First-principles data

MACE-MPA-0+D3(BJ) (machine-learned potential) run on tetragonal KLaHf2O6 (I-42m, No. 121), uniaxially strained by +1.5% along [001] finished: strain energy = 2.388 meV per atom, uniaxial stress (+ tensile, − compressive) = 3.688 GPa
MACE-MPA-0 (machine-learned potential) run on TaZrSi2 (R-3m), -1% biaxial strain in the (0001) plane finished: strain energy = 1.862 meV per atom, direction-averaged in-plane stress σ_ip (positive for tension) = -1.707 GPa